Simulation summary

A15 Cr3Ir by r²SCAN => ΔE_f -0.04 eV atom⁻¹
ordered Rb0.25Na0.75Li3SiO4 [No. 87] by r²SCAN, at 300 K with vibrations => r2SCAN volume at 300 K including vibrational effects 10.53 A^3/atom
C16Nb8SnTa7 [No. 2], spin-unpolarized by r²SCAN => V/N 11.3 A^3/atom
MnO7RuSr3 [No. 107] by r²SCAN => ΔE_f -2.46 eV atom⁻¹
N2O3Zr8 [No. 12] by r²SCAN => crystal density 6.93 g cm⁻³, signed distance to the hull of all other phases (positive above) 56 meV atom⁻¹, cohesion energy 6.83 eV atom⁻¹, DOS(E_F) 0.30 per eV per atom
Au2InTh2 [No. 127], (201) surface plane by the study of adsorption in BEEF-vdW (on RPBE's structures) => BEEF-vdW ensemble spread of the H* binding energy 0.11 eV, BEEF-vdW ensemble standard deviation of the CO adsorption energy 0.28 eV, Bayesian error estimate (BEEF-vdW) for the difference in hydrogen and CO adsorption energies 0.21 eV
CdO60Ti24Zn11 [No. 44] by HSE => bandgap calculated with spin–orbit coupling (SOC) 4.68 eV
AuCa2Si3 [No. 69] by r²SCAN => magnetization M 0.00 μ_B/atom
SSiTe [No. 12] by HSE06 with spin-orbit coupling => theoretical E_gap 1.89 eV
Sn5Ta3O12F [P63/m] by HSE => theoretical E_gap 3.52 eV
B2BeC2 [No. 59] by HSE => theoretical E_gap 1.10 eV
Ag4InMg3 [No. 166] by r²SCAN+rVV10 => bulk modulus B_0 79 GPa